Simulation summary

When Y9Mg5Pt4 in No. 123 is calculated with DFT-r2SCAN (remark: metallic, and in good metals electrons carry most of the heat), the bulk over shear modulus is 2.22, the longitudinal sound speed is 3.91 km/s, the transverse sound speed is 2.08 km/s, the mean sound speed is 2.32 km/s, the Debye temperature is 235 K and the minimum lattice thermal conductivity is 0.52 W/(m K).
We ran r2SCAN+U shifted to the HSE06 gap on BaCuCo2F8 in No. 2 and found that its refractive index at long wavelengths is 1.52, its electronic permittivity is 2.30, its refractive index at 589 nm is 1.53, its birefringence at long wavelengths is 0.064, its birefringence at 589 nm is 0.072 and its Abbe number is 45.